Simulation summary

crystal; symmetry; system; experiment; functional; remark; result
Pt2TiHfCa; I-4m2; -; -; r²SCAN; -; electric field gradient Vzz at Hf 22.3 ×10²¹ V/m²
diamond cubic Si; Fd-3m; interstitial Co; Si (Fd-3m): defect level above the valence band = 0.31 eV (for Co, donor, assigned to interstitial Co, site assignment unconfirmed); HSE06; -; "trap level Et − Ev (1+/0) 1.12 eV; trap depth Ec − Et (1+/0) 0.02 eV"
GaAu2Ca; P63/mmc; 197Au Mössbauer spectroscopy; -; r²SCAN; -; "gold quadrupole splitting Δ 0.33 mm/s; electric field gradient Vzz at Au 3.11 ×10²¹ V/m²; Au-site field-gradient asymmetry parameter 0.00"
OsIn2MnO8; Cmmm; -; -; r2SCAN+U; -; "electric field gradient Vzz at Mn -3.47 ×10²¹ V/m²; Mn-site field-gradient asymmetry parameter 0.09; absolute value of eQV_zz/h at the manganese nucleus 27.7 MHz; highest NQR transition frequency for Mn 8.28 MHz"
NiAs-type BaO; -; chlorine at the oxygen position, under the most favorable growth conditions for the defect; -; r2SCAN with HSE06 band edges; further charges may be stable; "defect formation energy of the +1 charge state for EF at the valence band edge -2.11 eV; defect formation energy of the 0 charge state for EF at the valence band edge 1.68 eV"
SnAuLaTe3; P21/m; -; -; r2SCAN+rVV10; -; "absolute value of eQV_zz/h at the gold nucleus 54.3 MHz; highest NQR transition frequency for Au 30.4 MHz"
hollandite-type Ru4KO8; -; -; -; r²SCAN; -; minimum spin-wave velocity 30 km/s
AlEu2H7; C2/c; -; -; r2SCAN+U; -; "Curie point temperature 17 K; MFA critical temperature Tc 24 K; θCW 23 K; magnon energy bandwidth 3.0 meV; spin-wave exchange stiffness D 5.3 meV Å²; exchange stiffness coefficient 0.27 pJ/m"
film of silica (100) [I-42d] on AlInP2 (100) [P-4m2] [zincblende (110)]; -; -; -; r2SCAN+rVV10; -; "work per unit area to separate the interface into two free surfaces 1.39 J/m²; interface dipole potential step ΔV -0.09 eV"
AuAg2SbTe4; P2/m; 197Au Mössbauer spectroscopy; -; r2SCAN+rVV10; -; "gold quadrupole splitting Δ -2.56 mm/s; electric field gradient Vzz at Au -24.1 ×10²¹ V/m²; Au-site field-gradient asymmetry parameter 0.05"
Bi2Sn5S8; P-3m1; -; -; HSE06 + SOC; -; thermoelectric power of the undoped crystal at 900 K with density-of-states scattering 0 uV/K
YGdO2Br2; P4mm; -; -; r2SCAN + SOC; -; "magneto-crystalline anisotropy energy density K_MCA 0.27 MJ/m³; magnetocrystalline anisotropy (MCA) 0.21 meV per magnetic atom"
Pd2LuBa3O9; P63/mmc; -; -; HSE06; -; calculated E_gap 0.11 eV
MoSeS; P-3m1; -; -; HSE06 + SOC; -; intrinsic thermopower at 600 K -225 uV/K
AuAgCaBa; Amm2; 197Au Mössbauer spectroscopy; -; r²SCAN; -; "gold quadrupole splitting Δ -1.91 mm/s; electric field gradient Vzz at Au -16.6 ×10²¹ V/m²; Au-site field-gradient asymmetry parameter 0.72"
tetragonal Ru2Si3; -; -; -; HSE06 + SOC; -; thermopower S (undoped, a direction, 900 K) 20 uV/K
Ga2CuIr2MnTi2; P-4m2; -; -; r2SCAN + SOC; -; "magneto-crystalline anisotropy energy density K_MCA -0.26 MJ/m³; magnetocrystalline anisotropy (MCA) -0.19 meV per magnetic atom"
Zn4PtRhLa2; Amm2; -; -; r²SCAN; -; "electric field gradient Vzz at Pt 38.4 ×10²¹ V/m²; Pt-site field-gradient asymmetry parameter 0.47"
orthorhombic Zr2WO12P2; -; niobium at the zirconium position, under the most favorable growth conditions for the defect; -; r2SCAN with HSE06 band edges; further charges may be stable; defect formation energy E^f for a mid-gap Fermi level -0.17 eV
Ag2InAlO4; P-3m1; -; -; r2SCAN + SOC; The undoped crystal's own electrons and holes change the coefficient by 10 μV/K or more up to 10¹⁸ per cm³ at 900 K, and the second set's often at heavier doping and lower temperature too. Those values hang on the gap, and on giving electrons and holes the same relaxation time. r2SCAN usually makes a gap too narrow. HSE06 gives these bands a gap of 2.03 eV; thermoelectric power of the undoped crystal at 600 K with density-of-states scattering -898 uV/K
rhombohedral YOF; R-3m; interstitial W; -; r2SCAN with HSE06 band edges; further charges may be stable; FWHM at 300 K of the luminescence from electron capture by a centre of charge +3 0.57 eV
rock-salt NbC; Fm-3m; -; formation enthalpy = -138.1 kJ/mol (cubic, 298 K); B3LYP; -; heat of formation -0.57 eV/atom
NpTm3Rb3S8; R-3m; -; -; r2SCAN+rVV10; -; "size of the spin moment μS per neptunium atom with spin-orbit interaction, neglecting 4f moments 2.77 μ_B; net non-4f spin moment including spin–orbit interaction 2.87 μB per formula unit"
CoMgLa2Sr; P4/mmm; -; -; r²SCAN; -; electron count per formula unit in the interstitial region 0.09
LaCrAs2O8; P-3m1; -; -; r2SCAN + SOC; -; orbital moment of Cr with magnetisation in the [−0.01 −0.02 1] direction -0.027 μ_B
Cd5TeSe4; P3m1; conduction electrons; -; r2SCAN + SOC; The undoped crystal's own electrons and holes change the coefficient by 10 μV/K or more up to 10¹⁸ per cm³ at 600 K and up to 10¹⁹ at 900 K, and the second set's often at heavier doping and lower temperature too. Those values hang on the gap, and on giving electrons and holes the same relaxation time. r2SCAN usually makes a gap too narrow. HSE06 gives these bands a gap of 0.58 eV; peak τ-scaled power factor σS²/τ at 900 K under the constraint abs(S) ≥ 100 μV K⁻¹ 4.4 ×10¹⁰ W/(m K² s)
Zn2TeSe; P3m1; -; -; r2SCAN+rVV10; -; "rms atomic displacement of zinc per Cartesian direction at 0 K 0.049 angstrom; rms atomic displacement of tellurium per Cartesian direction at 0 K 0.039 angstrom; rms atomic displacement of selenium per Cartesian direction at 0 K 0.043 angstrom"
In5ZnTi6; Cmmm; -; -; r²SCAN; -; "θCW 86 K; spin-wave exchange stiffness D 1440 meV Å²; exchange stiffness coefficient 3.7 pJ/m"
RuRb4O5; C2; -; -; r²SCAN; -; "me* (DOS) 11 m_e; effective conduction band density of states (300 K) 9.4e+20 per cm³; splitting between the lowest CB and the next like-spin CB 0.04 eV; effective mass of holes 31 m_e; mh* (DOS) 15 m_e; Nv at 300 K 1.5e+21 per cm³"
CrCuSe2; R3m; -; -; r2SCAN + SOC; -; "local orbital moment on Cr for spin quantisation along the c axis 0.001 μ_B; chromium orbital moment m_orb for S ∥ a -0.003 μ_B"
Pt4Ni3Ti; I4/mmm; -; -; r²SCAN; -; "electric field gradient Vzz at Pt 10.6 ×10²¹ V/m²; Pt-site field-gradient asymmetry parameter 0.24"
NiFe; I41/amd; -; -; r2SCAN + SOC; -; "local orbital moment on Fe for spin quantisation along the c axis 0.047 μ_B; iron orbital moment m_orb for S ∥ a 0.057 μ_B"